Calculated properties

MoNi14Pt [Amm2, #38] / r2SCAN / Mo 4d electron count per atom (filled states) 5.4 / mean energy of the filled molybdenum 4d states measured from the Fermi level -3.55 eV / Ni 3d electron count per atom (filled states) 8.8 / mean energy of the filled nickel 3d states measured from the Fermi level -2.22 eV / Pt 5d electron count per atom (filled states) 8.9 / mean energy of the filled platinum 5d states measured from the Fermi level -4.73 eV
La2CuSi3 [Fmmm, #69] / r2SCAN / Si 3p electron count per atom (filled states) 2.9 / mean energy of the filled silicon 3p states measured from the Fermi level -3.14 eV